Computed values

| formula | space group | system | functional | remark | result |
|---|---|---|---|---|---|
| BaRhAgAs2 | I-4m2 | -3% biaxial strain in the (001) plane | GGA-PBE | - | D(E) averaged from about 0.2 eV below to about 0.2 eV above EF 0.839 states/eV per atom; strain energy per atom 7.988 meV atom⁻¹; half-trace of the in-plane stress tensor (compression negative) -1.918 GPa |
| GeSi7 | R3 | - | DFT-LDA | - | D(E) averaged from about 0.2 eV below to about 0.2 eV above EF 0.107 states/eV per atom |
| L12 PdCo3 | - | lattice parameters set to PdCu3 values | WC | - | D(E) averaged from about 0.2 eV below to about 0.2 eV above EF 1.163 states/eV per atom; avg. Fermi velocity vF 3.109 10⁵ m/s; spin polarization P close to the Fermi level -73.84 %; maximum local spin moment 1.817 Bohr magnetons |
| PbZnSe2 | R-3m | - | DFT-LDA | - | D(E) averaged from about 0.2 eV below to about 0.2 eV above EF 0.049 states/eV per atom |
| TaMo3 | P4/mmm | - | GGA-PBEsol | - | D(E) averaged from about 0.2 eV below to about 0.2 eV above EF 0.490 states/eV per atom; polarization-averaged intraband plasma energy 7.782 eV; unscreened plasma energy in the basal plane 7.772 eV; orientationally averaged ρλ figure of merit 7.210 10⁻¹⁶ Ω m²; product of resistivity and electron mean free path in the ab plane 7.217 10⁻¹⁶ Ω m²; ρ0λ along c 7.197 10⁻¹⁶ Ω m² |
| CoNiSi4 | R-3m | -2% (0001) biaxial strain | DFT-LDA | - | D(E) averaged from about 0.2 eV below to about 0.2 eV above EF 0.175 states/eV per atom; strain energy per atom 12.86 meV atom⁻¹; half-trace of the in-plane stress tensor (compression negative) -8.408 GPa |
| Ta2Nb2CN3 | I4/mmm | - | optB88-vdW | - | D(E) averaged from about 0.2 eV below to about 0.2 eV above EF 0.466 states/eV per atom |
| SnSi3C2Ge2 | Pm | - | GFN1-xTB (tight binding) | doubtful: it relaxed to a cell whose proportions differ from the given one's by over 8% | D(E) averaged from about 0.2 eV below to about 0.2 eV above EF 0.237 states/eV per atom |